r2SCAN+rVV10 with HSE06 band edges run on trigonal erbium oxyselenide (0001)/orthorhombic scandium(III) selenide (001) (remark: 4f levels left out) finished: VBO (Er2O2Se relative to Sc2Se3) = -0.28 eV, CBO (Er2O2Se relative to Sc2Se3) = 1.45 eV
r2SCAN+rVV10 with HSE06 band edges run on silica (101) [P4_12_12]/rhombohedral nickel titanate (0001) finished: VBO (SiO2 relative to NiTiO3) = -1.59 eV, CBO (SiO2 relative to NiTiO3) = 1.80 eV
r2SCAN+rVV10 with HSE06 band edges run on F-43m InSb(100) on R-3m CuAlO2(01-12) finished: VBO (InSb relative to CuAlO2) = 2.03 eV, CBO (InSb relative to CuAlO2) = -1.38 eV
r2SCAN+rVV10 with HSE06 band edges run on cubic potassium magnesium fluoride (100)/tetragonal lanthanum oxyfluoride (001) finished: VBO (KMgF3 relative to LaOF) = -3.55 eV, CBO (KMgF3 relative to LaOF) = -0.15 eV
r2SCAN+rVV10 with HSE06 band edges run on rhombohedral boron (01-12)/cubic beryllium selenide (110) finished: VBO (B relative to BeSe) = 1.36 eV, CBO (B relative to BeSe) = 0.08 eV
r2SCAN+rVV10 run on F-43m GaAs(110) on P-4m2 AlInAs2(100) [zincblende (110)] (remark: not checked against measurements) finished: VBO (GaAs relative to AlInAs2) = 0.14 eV, CBO (GaAs relative to AlInAs2) = -0.07 eV
r2SCAN+rVV10 with HSE06 band edges run on rhombohedral aluminum fluoride (10-14)/rhombohedral potassium lutetium sulfide (10-14) finished: VBO (AlF3 relative to KLuS2) = -6.28 eV, CBO (AlF3 relative to KLuS2) = 1.18 eV
r2SCAN+rVV10 with HSE06 band edges run on tetragonal tin dioxide (100)/rhombohedral KPrTe2 (10-14) (remark: 4f levels left out) finished: VBO (SnO2 relative to KPrTe2) = -3.03 eV, CBO (SnO2 relative to KPrTe2) = -1.78 eV
r2SCAN+rVV10 with HSE06 band edges run on trigonal titanium disulfide (0001)/monoclinic manganese phosphorus trisulfide (001) finished: VBO (TiS2 relative to MnPS3) = 0.58 eV, CBO (TiS2 relative to MnPS3) = -1.80 eV
r2SCAN+rVV10 with HSE06 band edges run on cubic magnesium sulfide (100)/triclinic CaGe2O5 (10-1) finished: VBO (MgS relative to CaGe2O5) = 1.54 eV, CBO (MgS relative to CaGe2O5) = 0.71 eV
r2SCAN+rVV10 with HSE06 band edges run on tetragonal InGaP2 (100) [zincblende (110)]/zircon-type tantalum borate (100) finished: VBO (InGaP2 relative to TaBO4) = 3.21 eV, CBO (InGaP2 relative to TaBO4) = -0.30 eV
r2SCAN+rVV10 with HSE06 band edges run on rhombohedral sodium yttrium sulfide (0001)/rhombohedral bismuth selenide (0001) finished: VBO (NaYS2 relative to Bi2Se3) = 0.49 eV
r2SCAN+rVV10 with HSE06 band edges run on cubic cesium hexachloroplumbate(IV) (110)/zinc-blende zinc telluride (110) finished: VBO (Cs2PbCl6 relative to ZnTe) = -2.33 eV, CBO (Cs2PbCl6 relative to ZnTe) = -1.94 eV
hybrid DFT (HSE06) run on tetragonal InGaP2 (112) [zincblende (110)]/chalcopyrite magnesium germanium arsenide (110) (remark: not checked against measurements) finished: VBO (InGaP2 relative to MgGeAs2) = -0.06 eV, CBO (InGaP2 relative to MgGeAs2) = 0.21 eV
r2SCAN+rVV10 with HSE06 band edges run on tetragonal copper aluminum disulfide (101)/cubic lanthanum oxide (110) finished: VBO (CuAlS2 relative to La2O3) = 1.52 eV, CBO (CuAlS2 relative to La2O3) = -0.26 eV
r2SCAN+rVV10 with HSE06 band edges run on tetragonal cadmium silicon arsenide (101)/cubic TiPtSn (100) finished: VBO (CdSiAs2 relative to TiPtSn) = -0.13 eV, CBO (CdSiAs2 relative to TiPtSn) = 0.12 eV
r2SCAN+rVV10 with HSE06 band edges run on orthorhombic magnesium heptaboride (011)/monoclinic tantalum pentoxide (100) finished: VBO (MgB7 relative to Ta2O5) = 3.37 eV, CBO (MgB7 relative to Ta2O5) = 0.84 eV
r2SCAN+rVV10 with dielectric-dependent hybrid r2SCAN band edges run on chalcopyrite copper indium telluride (103)/tetragonal silver indium selenide (103) (remark: not checked against measurements) finished: VBO (CuInTe2 relative to AgInSe2) = 0.80 eV, CBO (CuInTe2 relative to AgInSe2) = 0.53 eV
r2SCAN+rVV10 with HSE06 band edges run on c-BN (100)/orthorhombic CsCuO (100) finished: VBO (BN relative to CsCuO) = 0.33 eV, CBO (BN relative to CsCuO) = 3.93 eV
r2SCAN+rVV10 with HSE06 band edges run on P-4m2 AlInP2(001) [zincblende (100)] on P42/nmc HfO2(001) finished: VBO (AlInP2 relative to HfO2) = 3.90 eV, CBO (AlInP2 relative to HfO2) = -0.22 eV
r2SCAN+rVV10 with HSE06 band edges run on palmierite-type Ba3P2O8 (0001)/tetragonal bismuth oxybromide (001) finished: VBO (Ba3P2O8 relative to BiOBr) = 2.31 eV
r2SCAN+rVV10 with HSE06 band edges run on Pnma BaBr2(100) on P213 RuGe(100) finished: VBO (BaBr2 relative to RuGe) = -2.84 eV, CBO (BaBr2 relative to RuGe) = 1.81 eV
r2SCAN+rVV10 with HSE06 band edges run on zinc-blende beryllium telluride (110)/tetragonal InGaP2 (112) [zincblende (110)] (remark: not checked against measurements) finished: VBO (BeTe relative to InGaP2) = 0.14 eV, CBO (BeTe relative to InGaP2) = 0.74 eV
r2SCAN+rVV10 run on tetragonal AlGaAs2 (100) [zincblende (110)]/cubic SiGe (110) (remark: not checked against measurements) finished: VBO (AlGaAs2 relative to SiGe) = -0.64 eV, CBO (AlGaAs2 relative to SiGe) = 0.05 eV